Calculated properties

- Na3Fe2N4 (P-1): DFT-r2SCAN K0 61 GPa